First-principles data

EuPd2Si2 (I4/mmm) / vdW-DF2 / spin moment per Eu atom 6.72 μ_B
tetragonal europium vanadate (I41/amd) / rVV10 / spin moment per Eu atom 5.99 μ_B
KEuPSe4 (P21/m) / optB86b-vdW / spin moment per Eu atom 6.74 μ_B
EuSe2 (europium diselenide) (I4/mcm) / r²SCAN+D3 / spin moment per Eu atom 6.79 μ_B